Computed values

Calculations on YV₂Ir₂ (I4/mmm) with r2SCAN yield a sizes of spin moments (with spin-orbit coupling, V) of 0.57 μB.
With r2SCAN, we obtain for Ag₅ClF₄ (I4/m) a hole mass (in the ab plane) of 1.9 m_e and a hole mass (along c) of 2.2 m_e.
Calculations on La₆CoAu₂N (P2₁/c) with r2SCAN yield an electrons per atom (filled shells, Au 5d) of 9.5, a band centre from the Fermi level (filled shells, Au 5d) of -4.95 eV, an electrons per atom (filled shells, N 2p) of 3.9 and a band centre from the Fermi level (filled shells, N 2p) of -3.07 eV.
Calculations on MnF₄ (manganese tetrafluoride) (P4₂/mnm) with r2SCAN+U+rVV10 yield a largest spin moment within a sphere of 2.34 μB and a best other order less best altermagnet of -3.8 meV per magnetic atom.
With r2SCAN, we obtain for Nb4NiGa (P4/mcc) a colour CIELAB (L*) of 81, a colour CIELAB (a*) of 1, a colour CIELAB (b*) of 4 and a colour CIELAB (C*) of 5.
Calculations on Sr2NiCu3As4 (P-4m2) with r2SCAN yield a mean Bader basin volume (Sr) of 17.7 Å³, a mean Bader basin volume (Ni) of 14.6 Å³, a mean Bader basin volume (Cu) of 14.2 Å³ and a mean Bader basin volume (As) of 22.5 Å³.
Calculations on Y₂CoRuGa (Imm2) with r2SCAN yield a mean Bader charge (Y) of 1.55 e, a mean Bader charge (Co) of -0.92 e, a mean Bader charge (Ru) of -1.62 e and a mean Bader charge (Ga) of -0.57 e.
With r2SCAN, we obtain for La₁₂GaSi₅ (Immm) a nearest neighbours (Si–Si) of 2.37 Å, a nearest neighbours (La–Si) of 3.07 Å and a nearest neighbours (La–Ga) of 3.40 Å.
With r2SCAN, we obtain for Hf₂Co₂Ir₂GaAl (P4̄m2) a mean Bader basin volume (Hf) of 12.0 Å³, a mean Bader basin volume (Co) of 13.8 Å³, a mean Bader basin volume (Ir) of 24.0 Å³, a mean Bader basin volume (Ga) of 12.7 Å³ and a mean Bader basin volume (Al) of 6.4 Å³.
Calculations on PaTcSiH₂ (Cmcm) with r2SCAN yield a field gradient Vzz (Tc) of -4.86 ×10²¹ V/m², a field gradient's asymmetry (Tc) of 0.14, a quadrupole coupling size (Tc) of 15.2 MHz, a highest NQR line (Tc) of 2.52 MHz, a field gradient Vzz (Si) of 2.77 ×10²¹ V/m² and a field gradient's asymmetry (Si) of 0.39.
With r2SCAN, we obtain for Mg3AgZn8 (P3m1) a resistivity times mean free path along worst axis of 16.6 ×10⁻¹⁶ Ω m².
With r2SCAN, we obtain for Sc₂ZrPt₃ (Cmmm) an interband ε2 (0.5 eV) of 50, an interband ε2 (0.75 eV) of 19, an interband ε2 (1 eV) of 12, an interband ε2 (1.25 eV) of 13, an interband ε2 (1.5 eV) of 11 and an interband ε2 (2 eV) of 7.5.
Calculations on La₄AuAsS₂ (P2/m) with r2SCAN+rVV10 yield an elastic constant (C44) of 45.2 GPa, an elastic constant (C55) of 40.0 GPa, an elastic constant (C66) of 34.3 GPa, an elastic constant (C15) of -14.2 GPa, an elastic constant (C25) of 12.7 GPa and an elastic constant (C35) of -1.0 GPa.
Calculations on Mn₂Rh₃Ir₂ (C2/m) with r2SCAN yield an electrons per atom (filled shells, Mn 3d) of 5.5, a band centre from the Fermi level (filled shells, Mn 3d) of -2.96 eV, an electrons per atom (filled shells, Rh 4d) of 8.2, a band centre from the Fermi level (filled shells, Rh 4d) of -3.00 eV, an electrons per atom (filled shells, Ir 5d) of 7.9 and a band centre from the Fermi level (filled shells, Ir 5d) of -3.45 eV.
With r2SCAN, we obtain for MnPd₃ (I4/mmm) an interband ε2 (0.5 eV) of 69, an interband ε2 (0.75 eV) of 49, an interband ε2 (1 eV) of 39, an interband ε2 (1.25 eV) of 32, an interband ε2 (1.5 eV) of 22 and an interband ε2 (2 eV) of 26.
Calculations on KGaH₂ (Cmcm) with r2SCAN yield an electron density of states mass of 0.31 m_e, an effective density of conduction states at 300 K of 4.4e+18 per cm³, a distance to the next conduction band of 0.49 eV, a hole mass of 0.29 m_e, a hole density of states mass of 3.8 m_e and an effective density of valence states at 300 K of 1.9e+20 per cm³.
Calculations on NaCd₂F₅ (Cmcm) with r2SCAN yield a field gradient Vzz (Na) of 0.77 ×10²¹ V/m², a field gradient's asymmetry (Na) of 0.10, a quadrupole coupling size (Na) of 1.93 MHz, a highest NQR line (Na) of 0.968 MHz, a field gradient Vzz (Cd) of -3.90 ×10²¹ V/m² and a field gradient's asymmetry (Cd) of 0.75.
With r2SCAN, we obtain for K₂SrHgF₈ (P2/m) a mean electron effective mass of 14.00 m_e.
With r2SCAN+U shifted to the HSE06 gap, we obtain for Fe6Ti4O15 (P-1) a refractive index at long wavelengths of 2.41, an electronic permittivity of 5.82, a refractive index at 589 nm of 2.41, a birefringence at long wavelengths of 0.201, a birefringence at 589 nm of 0.227 and an onset of direct absorption at 1 per μm of 1.36 eV.
With r2SCAN+U+rVV10, we obtain for C₄H₈CrO₅ (C2/c) a nearest neighbours (H–O) of 0.97 Å, a nearest neighbours (H–C) of 1.09 Å, a nearest neighbours (C–O) of 1.27 Å and a nearest neighbours (Cr–O) of 2.00 Å.
With r2SCAN+rVV10 shifted to the HSE06 gap, we obtain for K2Tl2SnCl6 (C2/m) a refractive index at long wavelengths of 1.89, an electronic permittivity of 3.58, a refractive index at 589 nm of 1.97, a birefringence at long wavelengths of 0.059, a birefringence at 589 nm of 0.085 and a Abbe number of 16.
Calculations on C₁₄H₁₆N₂ (P2₁/c) with r2SCAN+rVV10 yield an elastic constant (C11) of 15.1 GPa, an elastic constant (C12) of 10.8 GPa, an elastic constant (C13) of 11.7 GPa, an elastic constant (C22) of 14.6 GPa, an elastic constant (C23) of 10.0 GPa and an elastic constant (C33) of 30.3 GPa.
Calculations on BaCo₄Sb₂O₁₂ (I4/m) with r2SCAN+U shifted to the HSE06 gap yield an onset of direct absorption at 1 per μm of 3.79 eV, a calculated onset above band gap of 0.06 eV, an onset of direct absorption at 10 per μm of 4.29 eV, a direct absorption at 589 nm of 0.00 per μm and an efficiency of an ideal solar cell 0.5 μm thick by direct absorption of 0.3 %.
With HSE06, we obtain for BaGdCuSeS₂ (Cmcm) a calculated least direct gap of 2.17 eV.